ordered ScSi0.5Ge0.5 [No. 38], [010], [001] shear strain component = +3.38% | DFT (LDA) | D(E) averaged from about 0.2 eV below to about 0.2 eV above EF: 0.537 states/eV per atom | mean magnitude of the group velocity on the Fermi surface: 4.172 10⁵ m/s
Rb2HgTe [No. 225] | DFT-PBEsol | volume: 38 Å³ per atom
lutetium monosilicide [No. 63], at the lattice parameters of HfSi | DFT-PBEsol (remark: without LO-TO splitting) | maximum zone-center phonon frequency (no LO-TO splitting): 434 cm⁻¹
HfNbMo2C4 [Cmmm] | HSE03 | calculated bandgap energy: 0.0 eV
Sc2S2Te [R3m] | r²SCAN+rVV10 | lowest zone-center optical phonon frequency (negative if imaginary): 71.66 cm⁻¹
wurtzite boron monophosphide, -1% biaxial strain parallel to (0001) | DFT (r2SCAN) | lattice parameter a: 3.156 Å | c-axis lattice parameter: 5.295 Å | ρ: 3.039 g/cm^3 | ⟨dNN⟩: 1.942 Å | distance from boron to the closest atom in its first coordination shell: 1.942 Å | longest B–neighbour distance in the first coordination sphere: 1.976 Å; vs measured: unstrained BP (cubic, F-43m): density = 2.97 g/cm³
LuNiSiN [No. 129] | SevenNet-l3i5 (machine-learned potential) | incompressibility: 157 GPa
CsCu2BiCl6 [R-3], at 0.5 GPa | hybrid DFT (HSE06) | calculated direct band gap: 3.589 eV